Formula; Space group; System; Method; Remark; Result
Fe4NbTi; F-43m; -; r2SCAN+rVV10; doubtful; "density of states within about 0.4 eV of the Fermi energy 0.920 states/eV per atom; spin polarization around the Fermi energy 2.74 %; highest spin moment of any atom 2.459 μB"
AlCoFe2; F-43m; Ge replacing Al (Ge_Al), 1 in 8; r2SCAN; -; "density of states within about 0.4 eV of the Fermi energy 0.759 states/eV per atom; spin polarization around the Fermi energy -52.83 %; total spin magnetic moment of the cell 49.06 μB; highest spin moment of any atom 2.786 μB"
B7N5P2; R3m; -; PBEsol; -; density of states within about 0.4 eV of the Fermi energy 0.072 states/eV per atom
Al4InAg3La2; P-4m2; -; r2SCAN; -; density of states within about 0.4 eV of the Fermi energy 0.430 states/eV per atom
Sn3CdTe4; P4/mmm; -; PBEsol; doubtful; density of states within about 0.4 eV of the Fermi energy 0.199 states/eV per atom
Ta6Y3ON11; Amm2; close pair; HSE06; -; density of states within about 0.4 eV of the Fermi energy 0.145 states/eV per atom
Au4Mg5Ge; P4/mmm; -; r2SCAN; doubtful; density of states within about 0.4 eV of the Fermi energy 0.254 states/eV per atom
Ta2Ge; I4/mcm; neutral interstitial N (N_i), 24-atom cell; OFR2; -; density of states within about 0.4 eV of the Fermi energy 0.557 states/eV per atom
SnGaAg2Sr; I4mm; Zn replacing Ag (Zn_Ag), 1 in 10; r2SCAN+rVV10; -; density of states within about 0.4 eV of the Fermi energy 0.391 states/eV per atom
V2Ta2Si4AsP3; I4mm; -; PBEsol; -; "density of states within about 0.4 eV of the Fermi energy 0.260 states/eV per atom; mixing energy relative to TaVSi2As2 and TaVSi2P2 in the P4mm structure 17.73 meV per atom"
BiNbTi6; Amm2; neutral Ti vacancy defect (Vac_Ti) (site 2 of 4), 32-atom cell; r2SCAN; -; density of states within about 0.4 eV of the Fermi energy 1.117 states/eV per atom
InZr4Ge; P4/mcc; Cd replacing In (Cd_In), 25% Cd; PBEsol; -; density of states within about 0.4 eV of the Fermi energy 0.897 states/eV per atom
CdZr; P4/nmm; -; HSE06; -; density of states within about 0.4 eV of the Fermi energy 0.581 states/eV per atom
Pd3Sn2S2; I213; Bi substituting for Sn, 1 in 8; GAM; -; density of states within about 0.4 eV of the Fermi energy 0.332 states/eV per atom
NiLaO2; P4/mmm; -; r2SCAN; -; "density of states within about 0.4 eV of the Fermi energy 0.131 states/eV per atom; spin polarization around the Fermi energy 50.85 %; highest spin moment of any atom 0.921 μB"
hexagonal FeBaO3; -; Ir replacing Fe (Ir_Fe) (site 1 of 2), 1 in 6; HSE06; -; "density of states within about 0.4 eV of the Fermi energy 0.062 states/eV per atom; spin polarization around the Fermi energy -88.35 %; total spin magnetic moment of the cell 23 μB; highest spin moment of any atom 4.079 μB"